Crystal; Symmetry; Method; VB1–VB2 splitting in the spin channel of the VBM [eV]
monoclinic Cr(SO4)F; C2/c, #15; r2SCAN+U; 0.15